Computed values

Compound, System, Method, Remark, out-of-plane polar displacement of cations relative to anions in cation layer 7 [Å], out-of-plane polar displacement of cations relative to anions in cation layer 8 [Å], out-of-plane polar displacement of cations relative to anions in cation layer 9 [Å], out-of-plane polar displacement of cations relative to anions in cation layer 10 [Å], out-of-plane polar displacement of cations relative to anions in cation layer 11 [Å], out-of-plane polar displacement of cations relative to anions in cation layer 12 [Å]
short-circuited SrRuO3/BaTiO3/SrRuO3 (001) capacitor with a tetragonal P4mm film and RuO2-terminated electrodes, "17 cation planes thick, ending in BaO, cubic perovskite SrRuO3 strained to fit the film, abrupt single-domain model, with La in place of all the outermost cations at its top interface, polarized away from the top interface, reached by spontaneous reversal from the opposite polarity, planes counted from the interface that the polarization points away from", r2SCAN+rVV10, not checked against measurements, 0.11, 0.13, 0.11, 0.13, 0.11, 0.13